Simulation summary

## Ta2N3 (Cmcm)
DFT-r2SCAN results
average volume per atom: 10.5 Å3/atom

## RbGeCl2F (Cm)
r2SCAN+rVV10 results
average volume per atom: 27.5 Å3/atom

## RhH2 (P6_3mc)
DFT-r2SCAN results
average volume per atom: 6.9 Å3/atom

## SmBiP2O8 (P2_1)
DFT-r2SCAN results
average volume per atom: 12.1 Å3/atom